pristine am-InGaZnO$_4$ surface, surface Zn atom (bonded to 4 O; 1.8 Å below the adsorbate-free surface's top heavy atom) beside reacted AlMe2Cl (split into CH3AlCl (on O) and CH3 (on O)), coverage 0.86 × 10¹⁴ cm⁻²; r2SCAN ΔSCF on r2SCAN+rVV10 geometries (remark: its lab check passed, but had no case like this; one small patch, and a learned potential made the glass; other products may be lower); zinc 2p3/2 core-electron binding energy shift (ΔCEBE) from the same level in the substrate: 0.15 eV; Zn 2p3/2 core-level shift excluding final-state screening, relative to the same line of the substrate: 0.04 eV; relaxation contribution to the Zn 2p3/2 chemical shift with respect to the substrate peak: 0.11 eV